Calculated properties

[r²SCAN+U] Ca2CrTaO6 (P21/m): ΔE to next VB (same spin) = 0.00 eV
[r2SCAN] Sr2CdPuO6 (P21/c): ΔE to next VB (same spin) = 0.00 eV
[r²SCAN+U] LuUO4 (R-3m): ΔE to next VB (same spin) = 1.59 eV
[r2SCAN] Cu3AuF8 (P-1): ΔE to next VB (same spin) = 0.51 eV